Calculated properties

compound & case & theory & remark & energy to form charge state +2 from the neutral as-built site [eV] & energy to form charge state +1 from the neutral as-built site [eV] & energy to form charge state 0 from the neutral as-built site [eV] \\
\hline
a regular Si-Si bond near the interface of SiO2 on Si(001) (model 2) & 1.9 Å into the Si from interface 1, at a site bonded to 2 O + 2 Si, Fermi level at the VBM of Si & r2SCAN meta-GGA & one site in one model; not checked against measurements & 1.81 & 1.56 & 0.00 \\